Simulation summary

Co$_2$CuGe$_2$(2 1 1) surface (space group Pmma) by r2SCAN meta-GGA → specific surface energy 1.58 J m-2
TaVB3 (space group Cmcm), (101) surface by r2SCAN meta-GGA → specific surface energy 2.80 J m-2